Calculated properties

The initial uptake of MoCl5 after the inhibitor N,N-dimethylaniline (100 Pa; a layer with a one-molecule gap in each cell wherever it stays) on bare W(110) versus amorphous Si3N4 with 4.3 NH2 and 4.3 NH per nm² (precursor at 10 Pa) was studied in transition-state theory on rev-vdW-DF2//r²SCAN+rVV10 (no better than guessing on published processes) (remark: this method missed its lab check on sticking probabilities; first steps on ideal surfaces, not a film's selectivity; one patch of a glass that a learned potential made; the slab has a lower form; this approach missed its lab check on selectivity; uptake on Si3N4 may be too high; uptake on W(110) may be too high), where its log10 of the uptake rate on W(110) over that on Si3N4 (250 °C) equals 0.0 and its log10 of the uptake rate on W(110) over that on Si3N4 (400 °C) equals 0.5.